Simulation summary

Calculations on MnAs3 (Pnma) with DFT-HSE06 yield a calculated bandgap energy of 0.00 eV.